DFT results

At the ωB97M-V/SMD//B3LYP-D4 with no outer waters level, aqueous [Mo(C6H4O2)(OH)2(H2O)2] (distorted octahedral, triplet, ligand bound by 2 phenolic O; ligand, in any protonation state: catecholate) shows a lowest Wiberg bond order from Mo to the ligand's phenolic O of 0.60, a highest Wiberg bond order from Mo to the ligand's phenolic O of 0.64, a smallest Wiberg bond order among the Mo–OH bonds of 0.76, a max. WBI(Mo–OH) of 0.85, a minimum molybdenum–water Wiberg bond index of 0.23 and a Mo–H₂O Wiberg bond order (highest value) of 0.28.